Computed values

r²SCAN run on rhodium tin germanide Rh2Sn6Ge in P63/mmc finished: E_f = -0.14 eV per atom
r2SCAN+U run on copper cobalt oxide Cu7Co17O32 in P-4m2 finished: volume = 9.2 A^3/atom